Calculated properties

Si-I, point defect Cu$_\text{Si}$, charge +1, spin 1, about C3v symmetry, nucleus: Si with 4 Si at 2.35 to 2.39 Å, 3.87 Å from the atom with the most spin, mean of 3 alike by PBEsol on HSE06 geometries (remark: the ground state is unsure) => N↑ − N↓ in the atom's Voronoi cell 0.018 electrons